DFT results

[PBEsol] orthorhombic Ba₂CuO₃ (Immm, no. 71), under biaxial strain of -2.4% in the (001) plane: volume = 16.1 Å³/atom
[vdW-DF] Hg2ZnSeTe2 (P3m1), at 2 GPa: volume = 32.8 Å³/atom